DFT results

Within PBE0-D3(BJ)//ωB97X-D3(BJ), the gas-phase dissociative electron attachment e⁻ + TaCl(OH) → Ta(OH) + Cl⁻ (remark: not checked against measurements; a ground state's spin is unsure) is found to have a thermodynamic threshold (T = 0 K) of 1.81 eV.